Hf2BiSb in P4mm | r2SCAN | states at the Fermi level per eV per atom of its element (Hf 5d): 0.73 | states at the Fermi level per eV per atom of its element (Bi 6s): 0.025 | states at the Fermi level per eV per atom of its element (Bi 6p): 0.36 | states at the Fermi level per eV per atom of its element (Sb 5s): 0.035 | states at the Fermi level per eV per atom of its element (Sb 5p): 0.31